Calculated properties

compound	case	functional	remark	minimum in-plane principal strain applied to the electrode to match the film (positive for tension) [%]	major principal strain imposed on the electrode to fit the film (positive in tension) [%]
a shorted capacitor of wurtzite Al0.86Sc0.14N (0001) between Ti(0001) electrodes	8 cation planes thick, ordered alloy with zigzag chains of the rarer cation, hcp Ti strained to fit the film, single domain	r²SCAN+rVV10	not checked against measurements	-4.7	-4.4